Calculated properties

Within r²SCAN+SOC, L10 MnPd in P4/mmm (-2.25% uniaxial strain along [110]) is found to have a computed band gap of 0.00 eV. RbGaC2O6 in R-3 (on the lattice of RbAlC2O6) was studied in LDA, where its computed band gap equals 4.06 eV. FeRh3Al2 in P4/mmm (+1.5% uniaxial strain along [100]) was studied in optPBE-vdW, where its computed band gap equals 0.00 eV. Rb2CsIrO6 in Fm-3m was studied in GW (G₀W₀@r²SCAN), where its computed band gap equals 2.15 eV.